First-principles data

r2SCAN+U run on Li3Ni5O10 [P1] (remark: without scattering by spins) finished: BTE-calculated LTC along the a axis at room temperature using r2SCAN+U = 12.35 W/m-K, lattice thermal conductivity along the b axis at room temperature (BTE, r2SCAN+U) = 6.14 W/m-K, κL along c at room temperature (r2SCAN+U, phonon BTE) = 7.36 W/m-K, largest eigenvalue of κ_lat (r2SCAN+U, phonon BTE, T = 300 K) = 13.55 W/m-K, directionally averaged isotopically pure lattice thermal conductivity κ_lat at room temperature from the Boltzmann transport equation with r²SCAN+U = 9.66 W/m-K
r2SCAN+U run on copper(II) phosphate [P-1] (remark: without scattering by spins) finished: BTE-calculated LTC along the a axis at room temperature using r2SCAN+U = 6.18 W/m-K, lattice thermal conductivity along the b axis at room temperature (BTE, r2SCAN+U) = 3.78 W/m-K, κL along c at room temperature (r2SCAN+U, phonon BTE) = 5.73 W/m-K, largest eigenvalue of κ_lat (r2SCAN+U, phonon BTE, T = 300 K) = 6.97 W/m-K, directionally averaged isotopically pure lattice thermal conductivity κ_lat at room temperature from the Boltzmann transport equation with r²SCAN+U = 5.19 W/m-K
r2SCAN+U run on inverse trirutile Cr2WO6 [P42/mnm] (remark: without scattering by spins) finished: BTE-calculated LTC along the a axis at room temperature using r2SCAN+U = 25.92 W/m-K, lattice thermal conductivity along the b axis at room temperature (BTE, r2SCAN+U) = 25.92 W/m-K, κL along c at room temperature (r2SCAN+U, phonon BTE) = 28.15 W/m-K, largest eigenvalue of κ_lat (r2SCAN+U, phonon BTE, T = 300 K) = 28.15 W/m-K, directionally averaged isotopically pure lattice thermal conductivity κ_lat at room temperature from the Boltzmann transport equation with r²SCAN+U = 27.03 W/m-K
r2SCAN+U run on Cu11V6O26 [P-1] (remark: without scattering by spins) finished: BTE-calculated LTC along the a axis at room temperature using r2SCAN+U = 1.94 W/m-K, lattice thermal conductivity along the b axis at room temperature (BTE, r2SCAN+U) = 1.58 W/m-K, κL along c at room temperature (r2SCAN+U, phonon BTE) = 2.39 W/m-K, largest eigenvalue of κ_lat (r2SCAN+U, phonon BTE, T = 300 K) = 2.44 W/m-K, directionally averaged isotopically pure lattice thermal conductivity κ_lat at room temperature from the Boltzmann transport equation with r²SCAN+U = 1.94 W/m-K
r2SCAN+U run on Bi2MgMnO6 [R3] (remark: without scattering by spins) finished: BTE-calculated LTC along the a axis at room temperature using r2SCAN+U = 3.76 W/m-K, lattice thermal conductivity along the b axis at room temperature (BTE, r2SCAN+U) = 3.76 W/m-K, κL along c at room temperature (r2SCAN+U, phonon BTE) = 3.81 W/m-K, largest eigenvalue of κ_lat (r2SCAN+U, phonon BTE, T = 300 K) = 3.81 W/m-K, directionally averaged isotopically pure lattice thermal conductivity κ_lat at room temperature from the Boltzmann transport equation with r²SCAN+U = 3.78 W/m-K
r2SCAN+U run on BaCuO2 [Cmcm] (remark: without scattering by spins) finished: BTE-calculated LTC along the a axis at room temperature using r2SCAN+U = 4.11 W/m-K, lattice thermal conductivity along the b axis at room temperature (BTE, r2SCAN+U) = 4.79 W/m-K, κL along c at room temperature (r2SCAN+U, phonon BTE) = 7.91 W/m-K, largest eigenvalue of κ_lat (r2SCAN+U, phonon BTE, T = 300 K) = 7.91 W/m-K, directionally averaged isotopically pure lattice thermal conductivity κ_lat at room temperature from the Boltzmann transport equation with r²SCAN+U = 5.63 W/m-K
r2SCAN+U run on SrCa3O4 [C2/m] finished: BTE-calculated LTC along the a axis at room temperature using r2SCAN+U = 7.16 W/m-K, lattice thermal conductivity along the b axis at room temperature (BTE, r2SCAN+U) = 9.70 W/m-K, κL along c at room temperature (r2SCAN+U, phonon BTE) = 6.43 W/m-K, largest eigenvalue of κ_lat (r2SCAN+U, phonon BTE, T = 300 K) = 9.70 W/m-K, phonon mean free path at 50% cumulative lattice thermal conductivity at room temperature (BTE, r2SCAN+U) = 31.9 nm, directionally averaged isotopically pure lattice thermal conductivity κ_lat at room temperature from the Boltzmann transport equation with r²SCAN+U = 7.80 W/m-K
r2SCAN+U run on MgNiO2 [P4/mmm] (remark: without scattering by spins) finished: BTE-calculated LTC along the a axis at room temperature using r2SCAN+U = 44.95 W/m-K, lattice thermal conductivity along the b axis at room temperature (BTE, r2SCAN+U) = 44.95 W/m-K, κL along c at room temperature (r2SCAN+U, phonon BTE) = 43.15 W/m-K, largest eigenvalue of κ_lat (r2SCAN+U, phonon BTE, T = 300 K) = 44.95 W/m-K, directionally averaged isotopically pure lattice thermal conductivity κ_lat at room temperature from the Boltzmann transport equation with r²SCAN+U = 46.99 W/m-K
r2SCAN+U run on Ag2CuMnO4 [P2/m] (remark: without scattering by spins) finished: BTE-calculated LTC along the a axis at room temperature using r2SCAN+U = 6.81 W/m-K, lattice thermal conductivity along the b axis at room temperature (BTE, r2SCAN+U) = 19.19 W/m-K, κL along c at room temperature (r2SCAN+U, phonon BTE) = 14.42 W/m-K, largest eigenvalue of κ_lat (r2SCAN+U, phonon BTE, T = 300 K) = 19.19 W/m-K, directionally averaged isotopically pure lattice thermal conductivity κ_lat at room temperature from the Boltzmann transport equation with r²SCAN+U = 13.39 W/m-K
r2SCAN+U run on Zn2VO4 [Imma] (remark: without scattering by spins) finished: BTE-calculated LTC along the a axis at room temperature using r2SCAN+U = 8.67 W/m-K, lattice thermal conductivity along the b axis at room temperature (BTE, r2SCAN+U) = 6.08 W/m-K, κL along c at room temperature (r2SCAN+U, phonon BTE) = 5.78 W/m-K, largest eigenvalue of κ_lat (r2SCAN+U, phonon BTE, T = 300 K) = 8.67 W/m-K, directionally averaged isotopically pure lattice thermal conductivity κ_lat at room temperature from the Boltzmann transport equation with r²SCAN+U = 6.90 W/m-K
r2SCAN+U run on SrMn2O(PO4)2 [C2] (remark: without scattering by spins) finished: BTE-calculated LTC along the a axis at room temperature using r2SCAN+U = 3.45 W/m-K, lattice thermal conductivity along the b axis at room temperature (BTE, r2SCAN+U) = 2.21 W/m-K, κL along c at room temperature (r2SCAN+U, phonon BTE) = 1.26 W/m-K, largest eigenvalue of κ_lat (r2SCAN+U, phonon BTE, T = 300 K) = 3.47 W/m-K, directionally averaged isotopically pure lattice thermal conductivity κ_lat at room temperature from the Boltzmann transport equation with r²SCAN+U = 2.29 W/m-K
r2SCAN+U run on Li2Cr(CO3)(PO4) [P21] (remark: without scattering by spins) finished: BTE-calculated LTC along the a axis at room temperature using r2SCAN+U = 2.80 W/m-K, lattice thermal conductivity along the b axis at room temperature (BTE, r2SCAN+U) = 3.13 W/m-K, κL along c at room temperature (r2SCAN+U, phonon BTE) = 2.36 W/m-K, largest eigenvalue of κ_lat (r2SCAN+U, phonon BTE, T = 300 K) = 3.13 W/m-K, directionally averaged isotopically pure lattice thermal conductivity κ_lat at room temperature from the Boltzmann transport equation with r²SCAN+U = 2.77 W/m-K
r2SCAN+U+rVV10 run on MoO(PO4) [P4/n] (remark: without scattering by spins) finished: BTE-calculated LTC along the a axis at room temperature using r2SCAN+U = 13.10 W/m-K, lattice thermal conductivity along the b axis at room temperature (BTE, r2SCAN+U) = 13.10 W/m-K, κL along c at room temperature (r2SCAN+U, phonon BTE) = 5.72 W/m-K, directionally averaged isotopically pure lattice thermal conductivity κ_lat at room temperature from the Boltzmann transport equation with r²SCAN+U = 10.81 W/m-K, largest eigenvalue of κ_lat (r2SCAN+U, phonon BTE, T = 300 K) = 13.10 W/m-K
r2SCAN+U run on Ni5O8 [R-3m] (remark: without scattering by spins) finished: BTE-calculated LTC along the a axis at room temperature using r2SCAN+U = 39.07 W/m-K, lattice thermal conductivity along the b axis at room temperature (BTE, r2SCAN+U) = 39.07 W/m-K, κL along c at room temperature (r2SCAN+U, phonon BTE) = 12.61 W/m-K, largest eigenvalue of κ_lat (r2SCAN+U, phonon BTE, T = 300 K) = 39.07 W/m-K, directionally averaged isotopically pure lattice thermal conductivity κ_lat at room temperature from the Boltzmann transport equation with r²SCAN+U = 31.38 W/m-K
r2SCAN+U run on GaCr(BO3)2 [R-3] (remark: without scattering by spins) finished: BTE-calculated LTC along the a axis at room temperature using r2SCAN+U = 24.69 W/m-K, lattice thermal conductivity along the b axis at room temperature (BTE, r2SCAN+U) = 24.69 W/m-K, κL along c at room temperature (r2SCAN+U, phonon BTE) = 22.14 W/m-K, largest eigenvalue of κ_lat (r2SCAN+U, phonon BTE, T = 300 K) = 24.69 W/m-K, directionally averaged isotopically pure lattice thermal conductivity κ_lat at room temperature from the Boltzmann transport equation with r²SCAN+U = 24.32 W/m-K
r2SCAN+U run on Na2Cu5Ge4O14 [P-1] (remark: without scattering by spins) finished: BTE-calculated LTC along the a axis at room temperature using r2SCAN+U = 2.56 W/m-K, lattice thermal conductivity along the b axis at room temperature (BTE, r2SCAN+U) = 1.99 W/m-K, κL along c at room temperature (r2SCAN+U, phonon BTE) = 2.95 W/m-K, largest eigenvalue of κ_lat (r2SCAN+U, phonon BTE, T = 300 K) = 4.54 W/m-K, directionally averaged isotopically pure lattice thermal conductivity κ_lat at room temperature from the Boltzmann transport equation with r²SCAN+U = 3.12 W/m-K